Simulation summary

Task: estimate the CCSD(T)//ωB97X-D3(BJ) result for H-atom loss on electron ionization of gaseous GeH3Cl (products: GeH2Cl⁺ + H + 2 e⁻) (remark: not checked against measurements).
Answer: thermochemical threshold energy at 0 K 11.53 eV

Q: What does rev-vdW-DF2 give for MoO2(CH3)F adsorbed on the Mo (110) facet?
A: The shortest bond from adsorbate Mo to surface Mo is 2.50 Å, the shortest bond from adsorbate C to surface Mo is 2.29 Å, the shortest bond from adsorbate H to surface Mo is 2.12 Å, the shortest bond from adsorbate O to surface Mo is 2.10 Å, the Mo-C bond length within the adsorbate is 2.48 Å and the longest C-H bond length within the adsorbate is 1.15 Å.

Task: estimate the DFT-r2SCAN result for an O atom (bonded to 1 In, 1 Ga and 2 Zn; 3.20 Å from the defect) at interstitial H (charge +1; as a hydroxyl; nearest metals Ga at 2.4 Å, Ga at 2.6 Å, Zn at 2.6 Å, Zn at 2.9 Å and Ga at 3.0 Å) in a-InGaZnO4 (low density, 5.53 g/cc) (remark: not checked against measurements; a learned potential made the glass; without the cell's charged background, about 0.2 eV higher per unit of positive charge; with the core hole its sign may differ).
Answer: initial-state O 1s binding-energy shift (relative to its element's mean in the defect-free film) 0.35 eV and initial-state O 1s binding-energy shift (relative to the same atom without the defect) 0.43 eV

Q: What does r2SCAN ΔSCF on r2SCAN+rVV10 geometries give for an F atom (in F4H3MoN2; bonded to Mo; accepting an H bond from N) of the adsorbed product of the step N-MoF5* + N2H4 → N-MoF4(NHNH2)* + HF (earlier: MoF6 binds at N-H and loses F as HF) on β-Si3N4(0001) with 6.0 NH2 and 6.0 NH per nm² (coverage 0.67 per nm²) (remark: not checked against measurements; the product may have lower forms)?
A: The core-level F 1s binding-energy shift (relative to F bonded to Mo in gaseous MoF6) is -6.03 eV, the initial-state part of the F 1s shift (relative to F bonded to Mo in gaseous MoF6) is -5.00 eV and the final-state (screening) part of the F 1s shift (relative to F bonded to Mo in gaseous MoF6) is -1.03 eV.

Task: estimate the PBEsol on HSE06 geometries result for the H_{i} defect in ferroelectric orthorhombic HfO2 (charge 0, spin 1/2, about C1 symmetry, nucleus: Hf with 7 O at 2.04 to 2.32 Å and 1 H at 2.30 Å, 2.3 Å from the atom with the most spin) (remark: this charge is never the stable one; the electron may be partly the host's own).
Answer: net spin on the atom (in its Voronoi cell) 0.084 electrons

Q: What does DFT-HSE06 give for the oxygen monovacancy in the near-interface region of nitrogen-incorporated SiO2 on the 4H-SiC polar faces (0.4 Å into the amorphous SiO2 from interface 1, the Si face, (0001), of 4H-SiC against nitrided SiO2, total charge 0, reaction: Si-Si + H2O → Si-OH + H-Si) (remark: one path at one site in one model; may include a change elsewhere in the stack; not checked against measurements)?
A: The forward barrier is 1.01 eV, the reverse barrier is 1.84 eV and the reaction energy (final less initial state) is -0.83 eV.

Task: estimate the r2SCAN on r2SCAN+rVV10 geometries result for a surface Rh atom (bonded to 9 Rh, and to O of the adsorbate; 0.1 Å above the adsorbate-free surface's top heavy atom) beside the adsorbed product of the step MoO2Cl* → MoO2* + Cl* (earlier: MoO2Cl2 dissociates at its bond to Cl) on bare Rh(111) slab (θ = 1.01 nm⁻²) (remark: the product may have lower forms).
Answer: Bader charge of Rh (ground state) 0.16 e and Bader charge of Rh (with the core hole, counting its charge) 0.02 e

Q: What does ωB97M-V/SMD//B3LYP-D4 with no outer waters and a literature proton hydration energy give for the aqueous equilibrium [Bi(H2O)8]³⁺ ⇌ [Bi(OH)(H2O)5]²⁺ + 2 H2O + H⁺ (remark: this method missed its lab check; the method's mean absolute error on like measurements is 4.1 log units)?
A: The pKa at 25 °C is -4.0 and the standard Gibbs energy of reaction at 25 °C is -22.7 kJ/mol.